Simulation summary

With HSE06 on r2SCAN geometries, we obtain for an O atom (bonded to 1 In, 1 Ga and 1 Zn; 3.21 Å from the defect) at interstitial H (charge +1; as a hydroxyl; nearest metals In at 2.6 Å, In at 2.6 Å, Zn at 2.8 Å, Ga at 3.0 Å and Ga at 3.0 Å) in reduced-density amorphous InGaZnO4 (ρ = 5.53 g cm⁻³) (remark: such values missed their lab check; a learned potential made the glass) a ¹⁷O quadrupole coupling constant (C_Q) of 5.13 MHz.